Calculated properties

Q: What does r2SCAN give for an O atom (bonded to 1 In and 2 Zn at 1.87 to 2.07 Å) in amorphous oxide of In and Zn in the atomic ratio 5:1 (defect-free, melt-quenched sample 2) (remark: such values missed their lab check; a learned potential made the glass)?
A: The ¹⁷O quadrupole coupling constant (C_Q) is 5.03 MHz and the electric field gradient asymmetry parameter is 0.06.

Q: What does LAK on r2SCAN geometries give for an O atom (bonded to 2 In and 2 Zn; 3.45 Å from the defect) at interstitial H (charge +1; as a hydroxyl; nearest metals Zn at 2.7 Å, In at 2.7 Å, In at 2.9 Å, Zn at 3.0 Å and In at 3.2 Å) in amorphous oxide of In and Zn in the atomic ratio 2:1 (remark: such values missed their lab check; a learned potential made the glass)?
A: The ¹⁷O quadrupole coupling constant (C_Q) is 3.20 MHz.